Computed values

According to MPB, on r2SCAN+rVV10 with the gap of HSE06, rock-salt CaS [Fm-3m] has a smallest centre-to-centre separation of a waveguide pair at λ = 633 nm of 940 nm.